Computed values

According to GGA-PBEsol, a neutral As interstitial in GaAlAs2 [Pm] (48-atom cell, from the pure elements) has an E_f of 3.12 eV.
According to r2SCAN+rVV10, a neutral Ag vacancy (next to 6 Ag and 8 Sc) in Sc3CoAg2 [Cmmm] (36-atom cell, from the pure elements) has an E_f of 1.46 eV.
At the SG4 level, neutral copper on the zinc site (CuZn) in Cu3 Zn1 [C2/m] (32-atom cell, Zn-rich) (remark: doubtful: it includes the strain energy of another functional's geometry) shows an E_f of 0.43 eV.
At the GGA-PBEsol level, the neutral platinum self-interstitial (Ptᵢ) in La3 Ni1 Pt2 Zn3 [P6̄2m] (27-atom cell, from the pure elements) shows an E_f of -0.29 eV.
At the r²SCAN level, neutral palladium on the scandium site (PdSc) (site 1 of 3) in Ni4 Pd1 Sc5 [P4/mmm] (40-atom cell, from the pure elements) shows an E_f of 0.52 eV.
According to SevenNet-l3i5 (machine-learned potential), a neutral vacant iron site (VFe) in Fe1 In1 Mn2 N1 [P4/mmm] (30-atom cell, from the pure elements) (remark: doubtful: it relaxed to a cell whose proportions differ from the given one's by over 8%) has an E_f of 0.57 eV.
According to LDA, a neutral vacant tellurium site (VTe) (next to 2 Cd and 2 Mg) in Cd3 Mg2 Se2 Te3 [Imm2] (30-atom cell, from the pure elements) (remark: doubtful: it includes the strain energy of another functional's geometry) has an E_f of 3.01 eV.
According to PET-MAD-S 1.6 (machine-learned potential), neutral antimony on the indium site (SbIn) (site 3 of 3) in Al5 In3 P6 Sb2 [Cm] (48-atom cell, from the pure elements) has an E_f of 2.44 eV.